hcp silver in #194, under biaxial strain of +2% in the (11-20) plane | LDA (remark: without LO-TO splitting) | highest optical phonon frequency at Γ: 180 cm^-1
sodium indate in #166 | MACE-MPA-0 (machine-learned potential) | ΔHf: -1.78 eV/atom
CuInC4N4 in #215 | vdW-DF-cx (remark: doubtful: it includes the strain energy of another functional's geometry) | ΔHf: 0.54 eV/atom
ZrTaGa in #74 | r2SCAN+SOC | mean density of states in a window of roughly ±0.2 eV centred on EF: 0.763 states/eV per atom
CdSiN2 in #122, under biaxial strain of -2.4% in the (001) plane | DD-RSH-CAM | calculated minimum direct band gap: 4.288 eV
Nb2Ta in #12, under uniaxial strain of +1.5% in the [100] direction | r²SCAN | volume per atom: 18.1 Å³/atom
Mg2CdZnO4 in #115, at a pressure of 4 GPa | r²SCAN | κl,avg (300 K): 22.19 W/m·K | phonon thermal conductivity perpendicular to the c-axis at room temperature: 28.50 W/m·K | κL along the c axis at room temperature: 9.575 W/m·K | average lattice thermal conductivity of the isotopically pure crystal at room temperature: 23.59 W/m·K
In4AlGaP2As4 in #8, +1.5% biaxial strain in (001), no Poisson relaxation | GGA-PBEsol (remark: doubtful: the gap is so narrow that the bands may be crossed or inverted) | calculated minimum direct band gap: 0.039 eV
ordered Mg0.2Cd0.8O in #82 | ωB97X | calculated VBM–CBM gap: 6.27 eV
ordered Sc0.75Al0.25N in #12, +1.5% biaxial strain in (001), no Poisson relaxation | B3LYP | calculated VBM–CBM gap: 1.80 eV
Ca4ZnSe5 in #166 | LDA (remark: doubtful) | CBM effective mass: 0.51 m_0
V4FeNi in #123 | PET-OMat-S (machine-learned potential) | stiffness matrix element C44: 66.77 GPa | ν (Hill average): 0.384 | longitudinal sound velocity vl (polycrystalline): 5.967 km s⁻¹ | transverse sound velocity vt of the polycrystalline aggregate: 2.590 km s⁻¹ | Debye temperature from elastic constants: 375.0 K
Cu2HgSnSe3Te in Cm, -1% biaxial strain in the (010) plane | PET-OMAD-S (machine-learned potential) | frequency of the lowest Γ-point optical mode (negative values denote imaginary frequencies): 30.69 cm^-1
Na2Ag2Cl3Br in #123 | r2SCAN+D3(BJ)-ATM | volume per atom: 22.1 Å³/atom
Be2SSe in P-4m2 | GGA-PBEsol | volume per atom: 15.6 Å³/atom
CrWMo2Pt8 in #139 | r2SCAN-L | net magnetic moment μ: 0.09 μ_B/atom
Ca2Zn2Sb2O in #194 | GGA-PBEsol (remark: doubtful: two programs disagree under PBEsol) | direction-averaged optical dielectric constant: 11.94 | orientationally averaged refractive index in the long-wavelength limit: 3.455
GeGa2Te4 in #166 | LDA (remark: without LO-TO splitting) | highest optical phonon frequency at Γ: 187 cm^-1
TaRe3 in #10 | r²SCAN | D_calc: 19.87 g/cm³ | mean nearest-neighbour distance: 2.675 angstrom | lattice constant a: 2.738 angstrom | unit cell dimension b: 4.422 angstrom | length of lattice vector c: 5.192 angstrom | lattice parameter β (conventional cell): 100.5 deg [lab value: TaRe3 (I-43m): density 19.3 g/cm³ (approximate)]
YAu2Sn in I4/mmm | HSE | calculated VBM–CBM gap: 0.00 eV
KRb2BiF6 in #146 | GGA-PBEsol | highest zone-center phonon frequency of the computed cell: 417.5 cm^-1
AuS2I in #20 | r2SCAN+D4 (remark: doubtful) | direction-averaged optical dielectric constant: 8.764 | orientationally averaged refractive index in the long-wavelength limit: 2.960
Ba4MgZn3Al2 in #8 | PET-OMat-S (machine-learned potential) | volume per atom: 31.7 Å³/atom
BaGa4Ge3 in #123 | r²SCAN | mean density of states in a window of roughly ±0.2 eV centred on EF: 0.298 states/eV per atom
bismuth tantalate in #88 | DD-r2SCANH | calculated VBM–CBM gap: 5.15 eV [lab value: BiTaO4 (phase not stated): band gap 2.6 eV]
ordered GaAs0.25P0.75 in #121 | HSE | frequency of the lowest Γ-point optical mode (negative values denote imaginary frequencies): 99.93 cm^-1
HfSn2O6 in #148, at a pressure of 2 GPa | rVV10 | frequency of the lowest Γ-point optical mode (negative values denote imaginary frequencies): 34.70 cm^-1
Nb4Ni in #69 | HSE | calculated VBM–CBM gap: 0.00 eV
Ti5Cr in #123 | GGA-PBEsol | volume per atom: 15.6 Å³/atom
CaCdAl8O14 in #5 | r²SCAN | direction-averaged optical dielectric constant: 2.777 | orientationally averaged refractive index in the long-wavelength limit: 1.666
W2MoPt in P4/mmm | r²SCAN | Debye temperature from elastic constants: 352.8 K
Sc4S3O3 in #5, using the Ti4S3O3 cell parameters | GGA-PBEsol | mean nearest-neighbour distance: 2.104 angstrom | ⟨d⟩ from the Sc site to its 6 NNs: 2.222 angstrom